transition-state theory on r2SCAN+rVV10 run on bare TiN(100), TiCl4 adsorbed on a full inhibitor layer of acetylacetone (enol) (bound by Hacac → C5H7O2* + ½ H2; 3.4 per nm²), less one molecule per cell,, 1.78 nm² cell (remark: not checked against measurements; it binds more strongly between the inhibitors; the adsorbed precursor is ionized, so this holds only at about one per cell; with estimated vibrations) finished: Ea(molecular desorption, 250 °C) in the Arrhenius rate law = 0.87 eV, log10 of the pre-exponential factor for molecular desorption in s⁻¹ at 250 °C = 16.2, log10(k_des/s⁻¹) for molecular desorption at 150 °C = 5.8, log10(k_des/s⁻¹) for molecular desorption at 250 °C = 7.8, log10(k_des/s⁻¹) for molecular desorption at 350 °C = 9.1
r2SCAN+rVV10 run on O3 adsorbed on GaN(0001), with OH on three in four of the top Ga atoms and H2O on the rest, coverage 0.95 per nm², intact (remark: the slab has an unscreened polarization field; the surface is metastable, as it has a lower form) finished: minimum H-bond length, surface O-H···O (H···acceptor distance) = 2.08 Å, largest change in d(O–O) from the free to the adsorbed molecule = 0.007 Å
r2SCAN molecular dynamics run on clean Pt(111) surface, one impact of a neutral 6.8 eV Xe atom, impact at 45° to the surface normal on a slab at 0 K, incoming line at perpendicular distances of 0.94 and 1.90 Å from two uppermost Pt atoms, depth positive below the highest host atom and negative above (remark: one trajectory, not a mean) finished: projectile depth at 108.8 fs = -2.00 Å, projectile depth at 134.4 fs = -1.87 Å, projectile depth at 189 fs = -2.30 Å, projectile depth at 241.5 fs = -3.01 Å, projectile depth at 293.5 fs = -3.75 Å, projectile depth at 345.8 fs = -4.47 Å
CCSD(T)//ωB97X-D3(BJ) run on gas-phase dissociative ionization e⁻ + NMe2Pr → (CH3)2NCH2CH2 + CH3⁺ + 2 e⁻, parent molecule: N,N-dimethylpropylamine finished: minimum energy thermochemically required for the reaction at 0 K = 13.57 eV
r²SCAN run on amorphous In-Ga-Zn oxide (In:Ga:Zn = 1:1:2), In atom (bonded to 4 O and 1 H; to 4 O without the defect; 1.93 Å from the defect) at interstitial H (charge -1; as H on metal; nearest metals Zn at 1.8 Å, In at 1.9 Å, Zn at 2.9 Å, Ga at 3.0 Å and Zn at 3.2 Å) (remark: not checked against measurements; a learned potential made the glass; usually not the lowest form at this charge; without the cell's charged background, about 0.2 eV higher per unit of positive charge; with the core hole its sign may differ) finished: In 1s XPS binding energy shift (initial-state approximation) referenced to the mean of all In sites in the defect-free film = -0.01 eV, initial-state In 1s core-level binding energy shift relative to the same atom in the defect-free structure = -0.09 eV
HSE06 (partly with r2SCAN force constants) + T-matrix and Boltzmann transport run on beta-CSi, carbon vacancies, defects of charge +2 at 1 × 10²⁰ cm⁻³, no scattering by free electrons or holes (remark: the same calculation in r2SCAN missed its lab check on dopants that give free carriers; the defect's scattering is probably a little low; may not be converged in the phonon mesh; from a small supercell, whose images affect the defect strongly; a lower structure may have been missed; this charge state may not be the stable one) finished: lattice thermal conductivity reduction at 300 K = 57 %, defect-induced thermal resistivity at 300 K = 2.4 m K/kW
rev-vdW-DF2 run on reaction MoCpN* → Mo(Cp)* + N* on Mo/N-terminated β-Mo2N(001) finished: stretched Mo-N bond length in the TS geometry (bond breaking) = 2.81 Å, imaginary frequency of the transition state (magnitude, rigid slab) = 150 1/cm, Bader charge on the adsorbate in the transition state (net) = -0.79 e, zero-point vibrational energy correction to the forward reaction barrier = 0.01 eV
optB88-vdW//rev-vdW-DF2 run on surface reaction AlBrCl* → AlCl* + Br* on the Al-terminated γ-TiAl(110) surface (remark: this method puts whole depositions too far uphill) finished: energy change of the surface reaction, each species adsorbed on its own = 0.20 eV
PBE0-D3(BJ) on r2SCAN+rVV10 geometries run on hydrogenated amorphous silicon carbide (SiC:H) with 42% H (modelled as Si40C44H60), reaction Si-H + HCl → Si-Cl + H2 of one molecule with one Si-H bond, at one 1.51 Å bond picked as typical, with the attacked Si bonded to 1 H and 3 C, and the leaving H to 1 Si (remark: the same calculation in r2SCAN+rVV10 missed its lab check on reaction energies; the glass is a bond-switching model) finished: ΔE_rxn (vs. free molecule + empty glass, by-product removed to the gas phase, negative = favourable) = -0.28 eV
rev-vdW-DF2 with HSE06 band edges run on α-Ga2O3 (R-3c, #167), Sn_Ga defect, Δμi = 0 for all elements, relative to the elemental phases (remark: not checked against measurements) finished: defect formation energy at mid-gap = 0.52 eV, equilibrium charge state for a mid-gap Fermi level = 1 e
CCSD(T)//ωB97X-D3(BJ) run on gas-phase dissociative ionization e⁻ + Si(NMe2)(OEt) → Si(OEt)⁺ + NMe2 + 2 e⁻ (remark: not checked against measurements) finished: minimum energy thermochemically required for the reaction at 0 K = 10.10 eV
r2SCAN on r2SCAN+rVV10 geometries run on amorphous Al2O3 with 7.2 OH per nm², S atom (bonded to O of the surface; accepting 2 H bonds from O) of adsorbed atomic S, coverage 0.90 per nm² (remark: one small patch, and a learned potential made the glass; the surface is metastable, as it has a lower form; at best metastable, as a reacted form is lower) finished: Bader atomic charge q(S) in the electronic ground state = -0.18 e
r2SCAN ΔSCF on r2SCAN+rVV10 geometries run on amorphous HfO2 with 6.7 OH groups/nm², surface O atom (bonded to 2 Hf, and to O of the adsorbate; 2.2 Å below the adsorbate-free surface's top heavy atom) beside adsorbed atomic O, surface coverage 0.84 nm⁻² (remark: its lab check passed, but had no case like this; one small patch, and a learned potential made the glass; a bond of the surface opens) finished: O 1s CLS in the initial-state approximation, relative to the substrate peak = 1.75 eV
LAK on r2SCAN geometries run on amorphous In-Ga-Zn oxide (In:Ga:Zn = 2:1:2), O atom (bonded to 2 In and 1 Zn at 1.86 to 2.09 Å), defect-free, quenched sample 1 (remark: such values missed their lab check; a learned potential made the glass) finished: nuclear quadrupole coupling constant C_Q of ¹⁷O = 3.84 MHz
HSEsol run on rutile GeO2, V_Ge-F_O associate, most stable geometry for each charge state (remark: the supercell may bias an open shell's anisotropy; not checked against measurements) finished: biaxial strain coefficient of the formation energy ((001) plane, tensile strain positive) in charge state -2, Fermi energy at the valence-band maximum = -206 meV/%, strain derivative of the defect formation energy for uniaxial stress along [100] (tensile strain positive), charge state -2, EF at the VBM, minimum over defect orientations = -67 meV/%, max. dE_f/dε over orientations (uniaxial stress ∥ [100], tensile ε > 0, q = -2, EF = E_VBM) = -41 meV/%
HSE run on α-quartz O2Si (P3_221, #154), F_i-F_O associate, charge -1, spin 1/2, about C1 symmetry, nucleus: O with 2 Si at 1.59 to 1.69 Å, 3.95 Å from the atom with the most spin (remark: this charge is never the stable one) finished: oxygen-17 hyperfine interaction tensor eigenvalue closest to zero = -3.92 MHz, ¹⁷O A-tensor eigenvalue of intermediate magnitude = -4.01 MHz, principal component of A(¹⁷O) with the largest absolute value = -7.32 MHz, core contribution to the ¹⁷O Fermi contact term = 0.63 MHz
r2SCAN+rVV10 run on wurtzite Al0.75Sc0.25N with Hf on 18.8% of the cation sites and compensating vacancies on 6.25% of the cation sites, stress-free, one quasi-random Al24Sc12Hf9N48 cell finished: average Z*_Born(Al) for directions perpendicular to c = 2.68 e, mean c-axis Born effective charge of Al = 3.00 e, average Z*_Born(Hf) for directions perpendicular to c = 3.86 e, mean c-axis Born effective charge of Hf = 4.73 e, average Z*_Born(Sc) for directions perpendicular to c = 3.10 e, mean c-axis Born effective charge of Sc = 3.58 e
r2SCAN + T-matrix and Boltzmann transport run on wurtzite BeO (P6_3mc, #186), F_i defect, direction-averaged, defect charge -1, carrier-phonon scattering not included (remark: this method missed its lab check on dopants that give free carriers; the defect's scattering is probably a little low) finished: lattice contribution to the thermal conductivity at 300 K with 1 × 10¹⁷ defects per cm³ = 353 W/(m K), lattice thermal conductivity at 300 K for a defect concentration of 1 × 10¹⁸ cm⁻³ = 346 W/(m K), lattice thermal conductivity κl (300 K, 1e19 defects/cm³) = 291 W/(m K), 300 K lattice thermal conductivity at a defect density of 1E20 cm-3 = 141 W/(m K), kL (300 K, defect conc. 1e21 cm⁻³) = 44.2 W/(m K)
transition-state theory on optB88-vdW//r2SCAN+rVV10 run on a-Si3N4 surface bearing 4.3 NH2 groups and 4.3 NH groups per nm², reaction C6H5S* + H2O → PhSH + OH* at a full inhibitor layer of benzenethiol (bound by PhSH + NH2* → C6H5S* + NH3; 3.4 per nm²), 1.16 nm² slab cell, gas phase at 10 Pa (remark: r2SCAN+rVV10 missed its lab check on layers' densities and losses; its edge-sharing tetrahedra may be unusually reactive; one patch of a glass that a learned potential made; the slab has a lower form) finished: kB T² d ln k/dT for the reaction from the adsorbed state at 250 °C = 1.05 eV, base-10 logarithm of the unimolecular rate constant from the adsorbed state in s⁻¹ at 250 °C = 2.3, common logarithm of the rate coefficient for the reverse process (per second) at 250 °C = -3.4, Arrhenius activation energy for desorption of the gaseous product at 250 °C = 0.73 eV, log10 of the desorption rate constant of the gaseous product in s⁻¹ at 250 °C = 10.0, log10 of the reactive sticking coefficient at 250 °C = -11.7
RPBE ΔSCF on r2SCAN+rVV10 geometries run on bare RuAl(110), surface Ru atom (bonded to 6 Al and 4 Ru, and to Si and I of the adsorbate; 0.2 Å above the adsorbate-free surface's top heavy atom) beside reacted SiH2I2 (split into SiH (on Ru), H (on Ru), I (on Ru) and I (on Al and Ru)), coverage 1.00 per nm² (remark: its lab check passed, but had no case like this; other products may be lower) finished: ruthenium 3d5/2 core-electron binding energy shift (ΔCEBE) from the same level in the substrate = 0.40 eV
PBE0-D3(BJ)//ωB97X-D3(BJ) run on gas-phase EI fragmentation pathway RuBr(CO)3 + e⁻ → Ru(CO)3 + Br⁺ + 2e⁻ (remark: not checked against measurements) finished: minimum energy thermochemically required for the reaction at 0 K = 14.81 eV
GGA-PBEsol run on IrIn3 (Pnma), r2SCAN structure, axes c < a < b finished: Fermi velocity averaged over the Fermi surface = 5.47 ×10⁵ m/s
r²SCAN run on single Mo interstitial in borosilicate glass containing four B per 15 Si atoms, defect charge +2, energetically preferred site of each cell, arithmetic mean over cells (remark: the glass is a bond-switching model) finished: Bader charge on the Mo atom = 1.50 e, N↑ − N↓ = 4 μ_B
harmonic transition-state theory on r2SCAN+rVV10//rev-vdW-DF2 run on elementary step CH3CHCH2* → CH2CHCH2* + H* on CH3C-covered Rh(111) with 4.0 preadsorbed CH3C per nm², slab cell with a surface area of 1.01 nm² (remark: the same calculation in rev-vdW-DF2 missed its lab check on clean surfaces' barriers; any barrier to entering the layer is left out; the slab's lower magnetic state isn't used) finished: log10(sr) at 300 °C, with sr the reactive sticking coefficient without blocking by the layer = 0.0